crystal  symmetry  system  method  remark  result
Mg2SnSiN4  I-42m  -1.5% strain applied along the [100] axis  HSE06+BSE  -  index of refraction at 589 nm (excitons included) 2.326
Ca3Pd2  Immm  on the lattice of Ca3Ag2  HSE06  -  theoretical band-gap energy 0.00 eV
Sc3In4Si2  P-62m  -  TM  doubtful: it includes the strain energy of another functional's geometry  E_f -0.33 eV atom⁻¹
InGa3Se4Te2  Cm  -  PBEsol  -  theoretical smallest direct gap 0.544 eV